Calculated properties

AM05 gives monoclinic ordered In0.25Al0.75P (Cm) a calculated max. energy gap near E_F of 1.635 eV and a calculated energy separation between the highest filled and lowest empty states of 1.635 eV.
LDA predicts that a neutral Sn vacancy in Na2MnSnSe4 (I-4) (32-atom cell) has a calculated max. energy gap near E_F of 0.442 eV and a calculated energy separation between the highest filled and lowest empty states of 0.000 eV.
HSE12 gives P(Sb) in tetragonal FrNa2SbS4 (I-42m) (1 out of 4) a calculated max. energy gap near E_F of 3.570 eV and a calculated energy separation between the highest filled and lowest empty states of 3.570 eV.
r²SCAN+rVV10 gives neutral Zr(V) in monoclinic ZrVO4F (C2/m) (supercell of 28 atoms) a calculated max. energy gap near E_F of 2.097 eV and a calculated energy separation between the highest filled and lowest empty states of 1.163 eV.